Calculated properties

Task: estimate the HSE result for substitutional Ta on the Hf site (Ta_Hf) in ferroelectric orthorhombic HfO2 (charge -2, spin 1/2, about C1 symmetry, nucleus: O with 4 Hf at 2.13 to 2.25 Å, 3.67 Å from the atom with the most spin) (remark: this charge is never the stable one; the electron may be partly the host's own).
Answer: net p spin on the atom (in its PAW sphere) 0.005 electrons

Task: estimate the HSE result for the C-Zn pair (C_Al–Zn_Al) in corundum (Al2O3) (charge +3, spin 3/2, about C3 symmetry, nucleus: O with 3 Al at 1.86 to 1.94 Å, with the most spin, mean of 3 alike) (remark: a state with opposed spins is lower; the ground state is unsure).
Answer: net p spin on the atom (in its PAW sphere) 0.632 electrons